DFT results

BaAu4Bi in F-43m
functional: r2SCAN meta-GGA
cell volume per atom: 23.1 Å³ per atom

Fe$_{2}$Pd$_{6}$Pt in P2$_{1}$/c
functional: r2SCAN meta-GGA
cell volume per atom: 14.7 Å³ per atom